{"compound": "CsRbCd2As2", "space_group": "No. 99", "method": "PET-MAD-S 1.6 (machine-learned potential)", "compression modulus [GPa]": 21}